Calculated properties

Compound  Symmetry  System  Method  Result
Sr2CoZnO2Se2  Cm  -  PBEsol+DMFT  largest lasting moment of a d shell in the paramagnet 2.821 μB; largest instantaneous moment of a d shell 2.858 μB
Ti3Mn3SiAs2  P-62m  -  PBEsol+DMFT  largest lasting moment of a d shell in the paramagnet 1.471 μB; largest instantaneous moment of a d shell 2.446 μB
Na2LiCoH6  P-3m1  -  PBEsol+DMFT  largest lasting moment of a d shell in the paramagnet 0.069 μB; largest instantaneous moment of a d shell 1.171 μB
K3Mn2O8  R-3m  neutral O vacancy (5-fold site), supercell size: 26 atoms  PBEsol+DMFT  largest lasting moment of a d shell in the paramagnet 1.696 μB; largest instantaneous moment of a d shell 2.247 μB
CoPTe  Pmn2_1  neutral Te on the P site, supercell size: 24 atoms  PBEsol+DMFT  largest lasting moment of a d shell in the paramagnet 0.133 μB; largest instantaneous moment of a d shell 1.330 μB
B2 NiAl  Pm-3m  Pt substituting for Al, 1 in 16  PBEsol+DMFT  largest lasting moment of a d shell in the paramagnet 0.049 μB; largest instantaneous moment of a d shell 0.942 μB
Hf2MoSi2  P4/mbm  -  PBEsol+DMFT  largest lasting moment of a d shell in the paramagnet 0.114 μB; largest instantaneous moment of a d shell 1.724 μB; mass enhancement of the quasiparticles 1.056
Mn7Fe  Fm-3m  -  PBEsol+DMFT  largest lasting moment of a d shell in the paramagnet 0.582 μB; largest instantaneous moment of a d shell 2.104 μB
6H-ZnS  -  Cr substitutional on Zn (site 3 of 3), sublattice concentration 1/18  PBEsol+DMFT  largest lasting moment of a d shell in the paramagnet 3.859 μB; largest instantaneous moment of a d shell 3.930 μB
CuAsO4  I-4  neutral H at an interstitial site, supercell size: 24 atoms  PBEsol+DMFT  largest lasting moment of a d shell in the paramagnet 0.808 μB; largest instantaneous moment of a d shell 0.916 μB
Zr3Co2Zn  P4/mmm  -  PBEsol+DMFT  largest lasting moment of a d shell in the paramagnet 0.491 μB; largest instantaneous moment of a d shell 1.508 μB
chalcopyrite MgSiAs2  -  Cr substitutional on Si, sublattice concentration 1/16  PBEsol+DMFT  largest lasting moment of a d shell in the paramagnet 2.599 μB; largest instantaneous moment of a d shell 2.992 μB
SrRhPF  P4/nmm  Ga substitutional on Rh, sublattice concentration 1/8  PBEsol+DMFT  largest lasting moment of a d shell in the paramagnet 0.073 μB; largest instantaneous moment of a d shell 1.161 μB
NbW3S4Te4  Pm  Sc substituting for W (next to 1 S), 1 in 6  PBEsol+DMFT  largest lasting moment of a d shell in the paramagnet 0.149 μB; largest instantaneous moment of a d shell 1.696 μB
W2V2S7Se  P3m1  neutral vanadium vacancy (next to 6 S), supercell size: 36 atoms  PBEsol+DMFT  largest lasting moment of a d shell in the paramagnet 0.486 μB; largest instantaneous moment of a d shell 1.832 μB
Ti8CO4  P-4m2  -  PBEsol+DMFT  largest lasting moment of a d shell in the paramagnet 0.181 μB; largest instantaneous moment of a d shell 1.615 μB